{"compound": "aminated monoclinic HfO2(001), with 3.8 bridging NH2 and 3.8 bridging OH per nm²", "system": "band of the bend of OH bonded to two Hf (the highest in wavenumber of 3 such; one mode per cell) at the reacting site after the step N-H* + HfCl4 → N-HfCl3* + HCl, 1.1 nm² cell", "method": "PBEsol", "remark": "such values missed their lab check in r2SCAN+rVV10; the product may have lower forms", "harmonic vibrational wavenumber ν̃ [1/cm]": 1265}
{"compound": "amorphous InGaZnO4 with 6.9 OH per nm²", "system": "band of the bend of OH bonded to Ga and In (one mode per cell) at the reacting site before the step O-HfCl3* + H2O → O-HfCl2(OH)* + HCl (earlier: HfCl4 binds at O-H and loses Cl as HCl), 1.2 nm² cell", "method": "rev-vdW-DF2", "remark": "such values missed their lab check in r2SCAN+rVV10; one small patch, and a learned potential made the glass; other bonds also changed, which the equation doesn't show", "harmonic vibrational wavenumber ν̃ [1/cm]": 921}
{"compound": "low-cristobalite SiO₂(101) (single-silanol coverage: 4.9 nm⁻²)", "system": "band of the C-C stretch of CH bonded to two C and Ru (mixed with the bend of CH bonded to two C and Ru; scissor of CH2 bonded to C and Ru; one mode per cell) at the reacting site after the step O-H* + Ru(EtCp)(dmpd) → O-Ru(dmpd)* + EtCpH (dmpd = 2,4-dimethylpentadienyl), cell covering 1.6 square nanometres", "method": "rev-vdW-DF2", "remark": "such values missed their lab check in r2SCAN+rVV10; the product may have lower forms", "harmonic vibrational wavenumber ν̃ [1/cm]": 1469}
{"compound": "NH₂/NH-terminated amorphous Si₃N₄ (4.3 NH₂/nm², 4.3 NH/nm²)", "system": "loss peak (mostly the scissor of NH2 bonded to Si; the lower in wavenumber of 2 such) in the infrared difference spectrum (after less before, reacting groups only, field normal to the surface, 20 cm-1 line width) of the step N-H* + SiMe3(NMe2) → N-SiMe3* + HNMe2, cell covering 1.2 square nanometres", "method": "r²SCAN+rVV10", "remark": "such values missed their lab check in r2SCAN+rVV10; one small patch, and a learned potential made the glass; the product may have lower forms", "harmonic vibrational wavenumber ν̃ [1/cm]": 1541}
{"compound": "bare Ru(0001)", "system": "band of the Si-H stretch of SiH bonded to three Ru (one mode per cell) at the reacting site before the step SiH2* → SiH* + H* (earlier: SiH4 dissociates at its bond to H, then the fragment gives H to the face), 1.0 nm² cell", "method": "rev-vdW-DF2", "remark": "such values missed their lab check in r2SCAN+rVV10; one H had left the Si atom beforehand, which the equation doesn't show", "harmonic vibrational wavenumber ν̃ [1/cm]": 2088}
{"compound": "Si(111) slab with H atoms on the remaining surface sites", "system": "band of the antisymmetric B-H stretch of BH3 bonded to Si (one mode per cell) at the reacting site after the step B2H6(g) → BH3* + BH3(g) (at two neighbouring top atoms (bare Si and bare Si)), cell covering 1.2 square nanometres", "method": "r²SCAN+rVV10", "remark": "the product may have lower forms", "harmonic vibrational wavenumber ν̃ [1/cm]": 2501, "anharmonic vibrational frequency in the Morse approximation [1/cm]": 2397, "harmonic frequency ω of the deuterated analog (D for H) [1/cm]": 1863}